{"formula": "initially bare monoclinic HfO2(-111), then modified (O replaced by 2 F: 0.8 per nm²)", "case": "recoil ejection of HfF from the surface, kick along the outward normal to the group HfF as a whole with ligands that it shared with its neighbours, which has 6 Hf-O and 2 F-Hf bonds to the surface and whose Hf lies 1.59 Å below the highest atom, 1.31 nm² cell at 0 K, one trajectory after a recoil of 22.75 eV, the departing fragment being the kicked atoms with any ligands that hung on them, less any that have broken away", "xc": "r2SCAN molecular dynamics", "remark": "may be off, as the trajectory didn't conserve energy well", "magnetic moment within the departing fragment's atomic spheres (at 101.75 fs) [μB]": 0.00, "magnetic moment within the departing fragment's atomic spheres (at 127.65 fs) [μB]": 0.00, "magnetic moment within the departing fragment's atomic spheres (at 153.57 fs) [μB]": 0.00, "magnetic moment within the departing fragment's atomic spheres (at 183.97 fs) [μB]": 0.00, "magnetic moment within the departing fragment's atomic spheres (at 218.18 fs) [μB]": 0.00, "magnetic moment within the departing fragment's atomic spheres (at 256.99 fs) [μB]": 0.00}